Calculated properties

* gaseous ZnH(NEtMe), name: (ethylmethylamido)hydridozinc: binary-encounter-Bethe (BEB) theory on G0W0 levels//ωB97X-D3(BJ) (remark: not checked against measurements) electron energy E_max at peak ionization cross section 79 eV
* gaseous TeEtCl, name: chloro(ethyl)tellurium: binary-encounter-Bethe (BEB) theory on G0W0 levels//ωB97X-D3(BJ) (remark: not checked against measurements) electron energy E_max at peak ionization cross section 62 eV
* gaseous Si(NHtBu)2, name: bis(tert-butylamido)silicon: binary-encounter-Bethe (BEB) theory on G0W0 levels//ωB97X-D3(BJ) (remark: not checked against measurements) electron energy E_max at peak ionization cross section 70 eV
* gaseous SeMe(OtBu), name: (tert-butoxo)(methyl)selenium: binary-encounter-Bethe (BEB) theory on G0W0 levels//ωB97X-D3(BJ) (remark: not checked against measurements) electron energy E_max at peak ionization cross section 72 eV
* gaseous InCl2(iPr-amd), name: dichloro(N,N'-diisopropylacetamidinato)indium: binary-encounter-Bethe (BEB) theory on G0W0 levels//ωB97X-D3(BJ) (remark: not checked against measurements) electron energy E_max at peak ionization cross section 74 eV
* gaseous Si(OH)3, name: trihydroxosilicon: binary-encounter-Bethe (BEB) theory on G0W0 levels//ωB97X-D3(BJ) (remark: not checked against measurements) electron energy E_max at peak ionization cross section 86 eV
* gaseous GaH2(OH2), name: aquadihydridogallium: binary-encounter-Bethe (BEB) theory on G0W0 levels//ωB97X-D3(BJ) (remark: not checked against measurements) electron energy E_max at peak ionization cross section 72 eV
* gaseous Ga(OH2), name: aquagallium: binary-encounter-Bethe (BEB) theory on G0W0 levels//ωB97X-D3(BJ) (remark: not checked against measurements) electron energy E_max at peak ionization cross section 59 eV
* gaseous CCl2BrI, name: bromodichloroiodomethane: binary-encounter-Bethe (BEB) theory on G0W0 levels//ωB97X-D3(BJ) (remark: not checked against measurements) electron energy E_max at peak ionization cross section 63 eV
* gaseous NMe2Pr, name: N,N-dimethylpropylamine: binary-encounter-Bethe (BEB) theory on G0W0 levels//ωB97X-D3(BJ) (remark: not checked against measurements) electron energy E_max at peak ionization cross section 74 eV
* gaseous NtBu, name: tert-butylnitrene: binary-encounter-Bethe (BEB) theory on G0W0 levels//ωB97X-D3(BJ) (remark: not checked against measurements) electron energy E_max at peak ionization cross section 76 eV
* gaseous AsH2, name: arsenic dihydride: binary-encounter-Bethe (BEB) theory on G0W0 levels//ωB97X-D3(BJ) (remark: not checked against measurements) electron energy E_max at peak ionization cross section 54 eV